Zr2Co2In (201) surface [P4/mbm], Co-terminated, with Zr beneath | DFT-r2SCAN | outer atoms move out from slab middle (Co) -0.16 Å
YZr2N3 [I4/mmm], (101) surface, ending in half a plane of N over Zr, N and Y | DFT-r2SCAN | outer atoms move out from slab middle (N) -0.09 Å
BaMgZn2Al (001) surface [I-4m2], terminated by half a layer of Ba, with Zn beneath | DFT-r2SCAN | outer atoms move out from slab middle (Ba) -0.31 Å
elpasolite cesium silver bismuth bromide (110) surface, terminated by half a layer of Br, with Cs2AgBiBr2 beneath | r2SCAN+rVV10 | outer atoms move out from slab middle (Br) -0.04 Å